DFT results

a-InGaO (In:Ga = 1:1), O atom (of a hydroxyl; neighbours Ga at 1.90 Å (which has 5 O), In at 2.08 Å (5 O); H at 0.966 Å; 0.97 Å from the defect) at interstitial H (charge +1; as a hydroxyl; nearest metals In at 2.5 Å, Ga at 2.5 Å, Ga at 2.7 Å, Ga at 3.1 Å and Ga at 3.1 Å), spectrum broadened by 1 eV, photon energies calibrated using the experimental ZnO peak | r2SCAN with a full core hole (remark: not checked against measurements; a learned potential made the glass; includes a lasting rearrangement of the glass) | peak cross-section of the O K-edge absorption (1st of 2 peaks): 1.39 Mb | peak cross-section of the O K-edge absorption (2nd of 2 peaks): 0.56 Mb
polar orthorhombic (Pca21) HfO2 with Sc on 6.25% of the cation sites and compensating vacancies on 1.56% of the O sites, coherent with the (111) plane of the polar phase at 0% biaxial strain, in its own most stable orientation, one SQS supercell (Hf30Sc2O63) | r2SCAN+rVV10 | volume per cation site: 33.16 Å³ | mean in-plane stress (positive if tensile): 0.2 GPa
otherwise H-covered Si(111), reaction Si3H8(g) → SiH(SiH3)2* + H* (dissociative adsorption) at two neighbouring top atoms (bare Si and bare Si), 1.15 nm² cell | transition-state theory on rev-vdW-DF2//r2SCAN+rVV10 (remark: r2SCAN+rVV10 missed its lab check on barriers; a lower path may exist) | log10 of the rate of crossing the barrier in s⁻¹ (from the gas at 1 Torr, per free site, 600 °C): 4.1 | log10 of the rate of crossing the barrier in s⁻¹ (from the gas at 1 Torr, per free site, 800 °C): 3.7 | log10 of the rate of crossing the barrier in s⁻¹ (from the gas at 1 Torr, per free site, 1000 °C): 3.4 | log10 of the rate constant of crossing the barrier in s⁻¹ (from the adsorbed state, 400 °C): 12.0 | log10 of the rate constant of crossing the barrier in s⁻¹ (from the adsorbed state, 600 °C): 12.2 | log10 of the rate constant of crossing the barrier in s⁻¹ (from the adsorbed state, 800 °C): 12.3
α-cristobalite SiO2(101) with 4.9 Q³ silanols/nm², surface O atom (bonded to Si, and to Si of the adsorbate; 0.1 Å above the adsorbate-free surface's top heavy atom) beside the adsorbed product of the step O-SiH2(NHtBu)* + OH → O-SiH(NHtBu)(OH)* + H (earlier: SiH2(NHtBu)2 binds at O-H and loses NHtBu as tBuNH2), at a coverage of 0.61/nm² | r2SCAN ΔSCF on r2SCAN+rVV10 geometries (remark: its lab check passed, but had no case like this; the product may have lower forms) | core-level O 1s binding energy (from the vacuum level of the adsorbate-free surface, calibrated to one measured line): 537.86 eV | core-level O 1s binding-energy shift (relative to the substrate's own line): -0.12 eV | initial-state part of the O 1s shift (relative to the substrate's own line): -0.15 eV | final-state (screening) part of the O 1s shift (relative to the substrate's own line): 0.03 eV
C (space group Fd-3m), Be on C's site next to S on C's site, charge -1, spin 1/2, about Cs symmetry, nucleus: C with 3 C at 1.51 Å and 1 Be at 1.61 Å, 2.54 Å from the atom with the most spin | hybrid DFT (HSE06) | isotropic ¹³C hyperfine coupling a: 25.5 MHz | axial ¹³C hyperfine coupling b (A∥ = a + 2b): 1.74 MHz | net spin on the atom (in its Voronoi cell): 0.026 electrons | net s spin on the atom (in its PAW sphere): 0.003 electrons | net p spin on the atom (in its PAW sphere): 0.008 electrons
first saddle point for aqueous H3PO4/H3O⁺ cleavage of the Si-N bond of Si(NH2)(OH)2-NHSiH3, a cluster model of SiN_x, with H3PO4 as the etchant, 3 further explicit waters, etchant at 1 mol/L, its parts already together, associative path; at this point: Si-O forms | B3LYP-D4/C-PCM | Si-N distance (bond to the leaving group): 1.694 Å | magnitude of the imaginary frequency: 93 cm-1 | Si-O distance (forming bond): 2.410 Å | angle between the forming bond and the bond to the leaving group: 81 degrees
a-InZnO (In:Zn = 1:5), Zn atom (bonded to 3 O and 1 H; to 4 O without the defect; 1.67 Å from the defect) at an O vacancy holding two H (charge 0; as two H on metals; the missing O was bonded to 4 Zn; nearest metals Zn at 1.9 Å, Zn at 1.9 Å, Zn at 2.3 Å, Zn at 2.4 Å and Zn at 3.1 Å) | HSE06 on r2SCAN geometries (remark: such values missed their lab check; a learned potential made the glass) | quadrupole coupling C_Q of ⁶⁷Zn: 24.1 MHz
IrO2 (space group P4_2/mnm, no. 136), magnesium interstitial migration | optB86b-vdW on r2SCAN geometries (remark: not checked against measurements; a structure wasn't relaxed in its final electronic state) | solution energy at the highest saddle (against bulk Mg): -0.44 eV